Formula & Symmetry & Method & Theoretical energy band gap [eV] \\
\hline
PbHfCSe & P3m1, trigonal & DFT-PBE & 0.00 \\